Computed values

non-crystalline In–Ga–Zn oxide with [In]:[Ga]:[Zn] = 1:3:6, Zn atom (bonded to 5 O; 4.00 Å from the defect) at an O vacancy holding one H (charge -1; as H on metal; the missing O was bonded to 1 In, 1 Ga and 2 Zn; nearest metals Zn at 1.5 Å, Ga at 1.7 Å, Zn at 2.0 Å, In at 2.6 Å and Ga at 3.5 Å) by HSE06 on r²SCAN geometries (remark: such values missed their lab check; a learned potential made the glass; metals trap two of the electrons, and in HSE06 such forms are almost never as stable as charge +1) → ⁶⁷Zn quadrupole coupling constant (C_Q) 16.6 MHz
F-terminated α-quartz SiO2(0001) (9.7 F/nm²), etch step (*O)SiF3 + ClF3(g) → *OClF2 + SiF4(g) (ClF3 breaking the last Si-O back bond; once the site has reacted with 1 HF), 1.44 nm² cell by HSE06-D3(BJ)//r²SCAN+rVV10 (remark: r2SCAN+rVV10 missed its lab check on barriers; a higher saddle may lie on the way; a lower path may exist; the saddle covers only a later part of the step) → activation barrier relative to the adsorbed reactants 1.92 eV, relative TS energy (separated reactants = 0) 1.74 eV, ΔE_overall (maximum of later-state minus earlier-state energy, incl. desorption) 1.92 eV
Si in Fd-3m, Mg on Si's site at the 90° Shockley partial, Burgers vector 1/6⟨112⟩, line along ⟨110⟩, glide plane (111), core structure: glide set, with the single-period reconstruction, one defect per 15.4 Å of line by HSE06 on r²SCAN geometries (remark: the same calculation in r2SCAN missed its lab check) → binding energy to the dislocation (positive = attractive) at a Fermi level 0.1 eV above the VBM 1.55 eV, binding energy to the dislocation (positive = attractive) at a Fermi level 0.98 eV above the VBM 1.23 eV
Al(iPr-amd)(CH3) adsorbed on Al/Cu-terminated θ-CuAl2(101), iPr-amd: N,N'-diisopropylacetamidinate by rev-vdW-DF2 (remark: this method missed its lab check) → E_f (vs. Al(s), CH4(g), NH3(g), H2(g)) 4.93 eV